First-principles data

Sr2AlVO6 (Fm-3m)
functional: r2SCAN
remark: the crystal is unstable
−ΔE_rxn with H2O(s): 3.17 eV per molecule

CaTiO3 (R-3)
functional: a search for the first reaction (r2SCAN), in part estimated by learned potentials
remark: the crystal is unstable
−ΔE_rxn with H2O(s): 0.04 eV per molecule

NbO(PO4) (C2/c)
functional: r2SCAN
−ΔE_rxn with H2O(s): 0.00 eV per molecule

MgBe2V2O8 (P-3)
functional: r2SCAN
remark: the crystal is unstable
−ΔE_rxn with H2O(s): 0.09 eV per molecule